Computed values

DyCu2Si2 (I4/mmm), (100) surface, 5.9 Å film
functional: PBEsol
total magnetic moment per atom: 0.95 μ_B/atom

CsCl-type RuSi (Pm-3m, No. 221), substitutional Mn impurity at the Ru site, 1 out of 16
functional: PBEsol
average DOS within approximately ±0.4 eV of the Fermi level: 0.170 states/eV per atom